Calculated properties

r2SCAN predicts that ye'elimite (Ca4Al6O12(SO4)) (I-43m) has an abs(C$_{Q}$) for Al of 2.35 MHz, a maximum aluminum nuclear quadrupole resonance (NQR) frequency of 0.706 MHz and a V$_{zz}$(S) of 0.00 ×10²¹ V/m². r2SCAN gives Sn$_{4}$RuMn (I4/mcm) an abs(C$_{Q}$) for Ru of 7.24 MHz, a maximum ruthenium nuclear quadrupole resonance (NQR) frequency of 2.17 MHz, a V$_{zz}$(Sn) of -9.51 ×10²¹ V/m² and a Sn quadrupolar asymmetry parameter η$_{Q}$ of 0.71. r2SCAN+U predicts that MoTiMnO$_{6}$ (P4$_{2}$nm) has an abs(C$_{Q}$) for Ti of 27.5 MHz, a maximum titanium nuclear quadrupole resonance (NQR) frequency of 5.65 MHz, a V$_{zz}$(Mo) of 3.28 ×10²¹ V/m², a Mo quadrupolar asymmetry parameter η$_{Q}$ of 0.73, an abs(C$_{Q}$) for Mo of 1.74 MHz and a maximum molybdenum nuclear quadrupole resonance (NQR) frequency of 0.482 MHz. r2SCAN+rVV10 gives RbSbS$_{6}$ (P2$_{1}$/c) an abs(C$_{Q}$) for Sb of 353 MHz and a maximum antimony nuclear quadrupole resonance (NQR) frequency of 105 MHz. r2SCAN+rVV10 gives Bi$_{2}$ZnSr (I4/mmm) an abs(C$_{Q}$) for Zn of 4.30 MHz and a maximum zinc nuclear quadrupole resonance (NQR) frequency of 1.29 MHz. r2SCAN gives ordered AuGaSe$_{1.5}$S$_{0.5}$ (C2) an abs(C$_{Q}$) for S of 12.7 MHz and a maximum sulfur nuclear quadrupole resonance (NQR) frequency of 6.39 MHz. r2SCAN+rVV10 predicts that TcTlRbCl$_{6}$ (P$\bar{3}$1c) has an abs(C$_{Q}$) for Cl of 30.4 MHz and a maximum chlorine nuclear quadrupole resonance (NQR) frequency of 15.2 MHz. r2SCAN gives Ag$_{3}$SbI$_{2}$F$_{6}$ (C2/m) an abs(C$_{Q}$) for I of 348 MHz and a maximum iodine nuclear quadrupole resonance (NQR) frequency of 98.9 MHz. r2SCAN gives Bi$_{2}$IrTi$_{4}$ (I4/mcm) an abs(C$_{Q}$) for Bi of 235 MHz and a maximum bismuth nuclear quadrupole resonance (NQR) frequency of 38.6 MHz. r2SCAN+rVV10 predicts that NbCuCs$_{2}$Te$_{4}$ (Fddd) has an abs(C$_{Q}$) for Cu of 6.36 MHz, a maximum copper nuclear quadrupole resonance (NQR) frequency of 3.21 MHz, a V$_{zz}$(Nb) of -3.41 ×10²¹ V/m², a Nb quadrupolar asymmetry parameter η$_{Q}$ of 0.17, an abs(C$_{Q}$) for Nb of 26.4 MHz and a maximum niobium nuclear quadrupole resonance (NQR) frequency of 4.39 MHz. r2SCAN predicts that GaCoHf$_{4}$ (P4/mcc) has an abs(C$_{Q}$) for Co of 21.1 MHz, a maximum cobalt nuclear quadrupole resonance (NQR) frequency of 4.53 MHz, a V$_{zz}$(Ga) of 6.63 ×10²¹ V/m², a Ga quadrupolar asymmetry parameter η$_{Q}$ of 0.00, an abs(C$_{Q}$) for Ga of 27.4 MHz and a maximum gallium nuclear quadrupole resonance (NQR) frequency of 13.7 MHz. r2SCAN+rVV10 gives SnSc$_{3}$K$_{3}$Se$_{8}$ (R$\bar{3}$m) an abs(C$_{Q}$) for Sc of 1.45 MHz, a maximum scandium nuclear quadrupole resonance (NQR) frequency of 0.299 MHz, a V$_{zz}$(Sn) of -1.78 ×10²¹ V/m² and a Sn quadrupolar asymmetry parameter η$_{Q}$ of 0.00. r2SCAN gives ZnPd$_{5}$La$_{2}$ (I4mm) an abs(C$_{Q}$) for Zn of 20.3 MHz and a maximum zinc nuclear quadrupole resonance (NQR) frequency of 6.10 MHz. r2SCAN+U+rVV10 gives VMn$_{2}$Cl$_{6}$ (C2/m) an abs(C$_{Q}$) for V of 0.518 MHz and a maximum vanadium nuclear quadrupole resonance (NQR) frequency of 0.111 MHz. r2SCAN gives In$_{2}$NiLa (Cmcm) an abs(C$_{Q}$) for Ni of 10.7 MHz, a maximum nickel nuclear quadrupole resonance (NQR) frequency of 5.91 MHz, a V$_{zz}$(In) of 9.35 ×10²¹ V/m², an In quadrupolar asymmetry parameter η$_{Q}$ of 0.21, an abs(C$_{Q}$) for In of 175 MHz and a maximum indium nuclear quadrupole resonance (NQR) frequency of 29.0 MHz. r2SCAN gives GaCu$_{2}$Rh$_{5}$B$_{2}$ (P4/mbm) an abs(C$_{Q}$) for Ga of 9.16 MHz, a maximum gallium nuclear quadrupole resonance (NQR) frequency of 4.58 MHz, a V$_{zz}$(B) of 0.37 ×10²¹ V/m², a B quadrupolar asymmetry parameter η$_{Q}$ of 0.43, an abs(C$_{Q}$) for B of 0.368 MHz and a maximum boron nuclear quadrupole resonance (NQR) frequency of 0.190 MHz.